| Compound | Space group | System | Theory | Highest power factor over relaxation time (300 K) [×10¹⁰ W/(m K² s)] | Highest power factor over relaxation time (600 K) [×10¹⁰ W/(m K² s)] | Highest power factor over relaxation time (900 K) [×10¹⁰ W/(m K² s)] |
|---|---|---|---|---|---|---|
| Ag<sub>2</sub>SiTe<sub>3</sub> | Cmc2<sub>1</sub>, #36 | electron carriers | HSE06 + SOC | 11 | 25 | 32 |